Ge₅Si₂C [Cm], neutral silicon-on-carbon antisite defect (Si_C), 32-atom cell, from the pure elements by GAM (remark: doubtful: it includes the strain energy of another functional's geometry) -> defect formation energy -1.7 eV
β-silver gallium oxide, zinc incorporated on the gallium sublattice (Zn_Ga), 1 in 8 by BEEF-vdW (remark: doubtful: it includes the strain energy of another functional's geometry) -> substitution energy 2.6 eV
Sr6AlSb2 [P-62m] by r2SCAN -> density of states within about 0.2 eV of the Fermi level 0.786 states/eV per atom
SnMn₂F₆ [P-31m], (11-20) surface, 5.5 Å film by HSE03 -> electron affinity 2.2 eV